Simulation summary

HISS gives a substitutional O on the site of a threefold N with three Ga neighbours, near the interface between HfO2 and GaN(0001) (interface 2 (HfO2 on N-polar GaN(000-1)), 1.3 Å into the GaN) (remark: one site in one model; shallow levels aren't counted) a stable charge across the gap of GaN of 0.00 e.